Computed values

Compound; System; Theory; Remark; ¹⁷O NMR quadrupolar coupling parameter C_Q [MHz]
amorphous InGaZnO4 (cooled at 270 K/ps); "O atom (bonded to 1 Ga and 3 Zn; 3.23 Å from the defect) at an O vacancy (charge +2; the missing O was bonded to 2 In and 2 Zn; nearest metals In at 2.2 Å, In at 2.4 Å, Zn at 2.7 Å, Zn at 2.9 Å and Zn at 3.1 Å)"; HSE06 on r²SCAN geometries; "such values missed their lab check; a learned potential made the glass"; 2.79